Calculated properties

crystal	symmetry	system	method	remark	surface energy [J/m2]
(010)-oriented monoclinic PdTeSe surface	P21/m	5.9 Å film	HSE12s	doubtful: it includes the strain energy of another functional's geometry	0.6